Task: estimate the r2SCAN+U result for Ca$_3$Cr$_2$O$_7$ in No. 139.
Answer: dE_g/dP -4.6 meV/GPa, calculated band gap volume deformation potential 0.78 eV, calculated slope of the minimum direct gap vs. ln(V/V$_0$) 0.89 eV, slope of ln(magnetic moment) vs. ln(volume) 0.61 and bulk modulus B 167 GPa

Task: estimate the DFT (r2SCAN) result for ZnHfO3 in R-3c.
Answer: dE_g/dP 22.7 meV/GPa, calculated band gap volume deformation potential -4.48 eV, calculated slope of the minimum direct gap vs. ln(V/V$_0$) -4.25 eV and bulk modulus B 197 GPa

Task: estimate the DFT (r2SCAN) result for rhombohedral EuOF.
Answer: dE_g/dP 6.3 meV/GPa, calculated band gap volume deformation potential -0.81 eV, calculated slope of the minimum direct gap vs. ln(V/V$_0$) -0.81 eV, slope of ln(magnetic moment) vs. ln(volume) 0.13 and bulk modulus B 129 GPa

Task: estimate the DFT (r2SCAN) result for SrMgZn$_2$O$_4$ in No. 121.
Answer: dE_g/dP 6.2 meV/GPa, calculated band gap volume deformation potential -0.49 eV, calculated slope of the minimum direct gap vs. ln(V/V$_0$) -2.50 eV and bulk modulus B 79.6 GPa

Task: estimate the DFT (r2SCAN) result for Y$_3$Mg$_2$Sb$_3$O$_{14}$ in No. 166.
Answer: dE_g/dP 48.6 meV/GPa, calculated band gap volume deformation potential -8.43 eV, calculated slope of the minimum direct gap vs. ln(V/V$_0$) -8.22 eV and bulk modulus B 173 GPa

Task: estimate the r2SCAN+rVV10 result for AlTe in No. 166.
Answer: dE_g/dP -231 meV/GPa, calculated band gap volume deformation potential 5.17 eV, calculated slope of the minimum direct gap vs. ln(V/V$_0$) -0.64 eV and bulk modulus B 22.4 GPa

Q: What does DFT (r2SCAN) give for SmCrS$_3$ in No. 62 (remark: 4f levels left out; 4f moments left out)?
A: The dE_g/dP is -5.7 meV/GPa, the calculated band gap volume deformation potential is 0.54 eV, the calculated slope of the minimum direct gap vs. ln(V/V$_0$) is 0.54 eV, the slope of ln(magnetic moment) vs. ln(volume) is 0.31 and the bulk modulus B is 94.7 GPa.

Task: estimate the r2SCAN+rVV10 result for C$_4$H$_4$O$_4$ in No. 7.
Answer: dE_g/dP -115 meV/GPa, calculated band gap volume deformation potential 1.83 eV, calculated slope of the minimum direct gap vs. ln(V/V$_0$) 1.41 eV and bulk modulus B 16.0 GPa